First-principles data

monoclinic Cd4STe3 (space group C2/m) by DFT-PBEsol -> formation energy -0.3 eV/atom
trigonal Ba3HfZr2O9 (space group P-3m1) by MACE-MPA-0 (machine-learned potential) -> formation energy -3.4 eV/atom